| crystal | system | functional | remark | result |
|---|---|---|---|---|
| zinc- and oxygen-doped cubic rocksalt GaN (8.33% of cation sites and 8.33% of anion sites, respectively) | stress-free, one quasi-random Ga44Zn4N44O4 cell | HSE06 on r2SCAN+rVV10 geometries | not checked against measurements | ΔE_VBM with respect to the wurtzite phase (aligned at anion sites) 0.15 eV; lowest unoccupied level relative to that of the wurtzite phase, aligned at the anions -0.82 eV |
| gas-phase dissociation isoprene → CH2CHC(CH2)2 + H | parent molecule: 2-methyl-1,3-butadiene | B2GP-PLYP-D3(BJ)//ωB97X-D3(BJ) | not checked against measurements; spin-contaminated | BDE(0 K) 3.81 eV |
| gas-phase reaction PCl3 + NH3 → PCl2(NH2) + HCl | - | PBE0-D3(BJ) | not checked against measurements | heat of reaction at 298 K (ΔH, negative if exothermic) -0.2 kJ mol⁻¹; reaction entropy change at 298 K, 1 bar 9 J/(mol K) |
| CF3COOH adsorbed on TiN(111), with a full layer of NH in the places of the next N | coverage 1.08 per nm², intact | vdW-DF2 | not checked against measurements; an idealized termination | adsorption energy, negative when adsorption is favourable -0.45 eV |
| Zn adatom on a free-standing 1T-ZrS2 monolayer containing a single top-layer S vacancy | where it lands from above, in a periodic sheet of 47 atoms | HSE06+rVV10 on r2SCAN+rVV10 geometries | the spin state depends on the k-mesh | E_HOMO vs. vacuum level on the side with the atom -5.09 eV; bottom empty electronic level, measured from the vacuum level on the side where the atom sits -4.82 eV |
| SiMe4 adsorbed on bare Ir(111) | coverage 0.98 per nm², intact | r2SCAN+rVV10 | - | shortest adsorbate–surface H–Ir distance 2.36 Å; largest adsorption-induced change in C-H bond length 0.014 Å |
| HCl + Si(OH)3(OHfF3) → Si(OH)4 + HfF3Cl (in water) | undissociated molecules at 1 mol/L in pure water, no explicit solvent | r2SCAN-D4/SMD//B3LYP-D4 | checked against only a few measurements | ΔrG(25 °C) -13.0 kJ mol⁻¹ |
| tellurium-doped 3C-SiC (F-43m) with [Te_C] = 4.5×10²⁰ cm⁻³ (0.926% of that sublattice) | periodic array of neutral dopants, at the undoped r2SCAN lattice, no spin-orbit coupling | DFT (r2SCAN) | the same calculation in HSE06 missed its lab check | computed band gap change of the undoped host at the same electron concentration in a jellium background -0.008 eV; optical effective mass m*_opt of the dopant-free host with as many extra electrons and a uniform neutralizing background 0.349 m_e; unscreened ωp of the jellium-compensated pristine host at equal electron concentration 1.88 eV |
| amorphous Al2O3 with 7.2 OH/nm² | reaction [C4H4N]* + MoO2Cl2 → Cl* + [C4H4N]MoO2Cl at a full inhibitor layer of pyrrole (bound by pyrrole + OH* → C4H4N* + H2O; 2.7 per nm²), less one molecule per cell,, 1.11 nm² cell, gas at 10 Pa | transition-state theory on r2SCAN+rVV10 | not checked against measurements; from a constrained structure, not a true saddle; one patch of a glass that a learned potential made; the slab has a lower form; with estimated vibrations | log10 of the frequency factor for reaction of the adsorbed molecule in s⁻¹ at 400 °C 13.2; base-10 logarithm of the unimolecular rate constant from the adsorbed state in s⁻¹ at 400 °C 3.7 |
| α-AlF3 | Zn_i center | DFT (r2SCAN) | - | Bader charge of the Zn atom in charge state +2 1.55 e; Bader charge of the Zn atom in charge state +1 0.92 e; Bader charge of the Zn atom in charge state 0 0.26 e |
| amorphous SiOCN network in which 11% of the atoms are hydrogen (simulation cell Si40O40N18C10H14) | one Xe atom, at one cell's bottleneck, in a ring of 9 Si, 2 C, 4 N and 3 O atoms, centred 1.67 Å from the nearest atom of the undisturbed glass, closest contact Xe to H 2.48 Å | rev-vdW-DF2 on r2SCAN+rVV10 geometries | not checked against measurements; the glass is a bond-switching model | permeation activation energy EP (maximum along the most favorable pathway through the glass, measured from the free gas) 2.64 eV; percolation barrier for diffusion through the glass, measured from the deepest site 3.01 eV |
| the aqueous equilibrium [Hf(OH)2(H2O)6]²⁺ + H3PO4 ⇌ [Hf(HPO4)(H2O)6]²⁺ + 2 H2O | ligand, in any protonation state: phosphate | ωB97M-V/SMD//B3LYP-D4 with no outer waters | not checked against measurements, and ωB97M-V/SMD's mean absolute error on binding constants is 8.1 log units | log K value for the reaction at 25 °C 8.3; standard molar Gibbs energy of reaction at 25 °C -47.7 kJ mol⁻¹ |